Within r2SCAN+rVV10, the reaction AsH3(g) → AsH2* + H* (dissociative adsorption) at the two atoms of one dimer (bare Si and bare Si) on H-terminated Si(001)-(2×1) except at the reaction site (2.36 nm² cell) is found to have a d_As-Si (new bond, final state) of 2.38 angstrom and a d_H-Si (new bond, final state) of 1.49 angstrom.